At the GGA-PBEsol level, orthorhombic Zn$_5$MgGeO$_8$ (Immm) shows a conduction-band effective mass of 0.24 m_e.

At the WC level, rhombohedral Mg$_2$PH (R$\bar{3}$m) shows a conduction-band effective mass of 0.41 m_e.